ruthenium (P63/mmc), substrate-free layer, 1.71 nm thick, parallel to the (0001) plane, 8 atomic planes, ordered array of 7.9 F adatoms per nm² on the upper surface
functional: PBEsol on rescaled r2SCAN geometries
remark: this method missed its lab check on elements' work functions
electron work function W, mean of the top and bottom sides: 5.70 eV